Simulation summary

When the reaction CH3CH2C* → CH3CHC* + H* on Ru(0001) is calculated with harmonic transition-state theory on r2SCAN+rVV10//rev-vdW-DF2 (remark: the same calculation in rev-vdW-DF2 missed its lab check on barriers), the log10(k1/s⁻¹), forward step, T = 200 °C is 10.6, the log10(k1/s⁻¹), forward step, T = 300 °C is 10.9, the log10(k1/s⁻¹), forward step, T = 400 °C is 11.2 and the log10 of the reverse rate coefficient in s⁻¹ per surface site at 300 °C, for unit coverages of the reacting species is 7.8.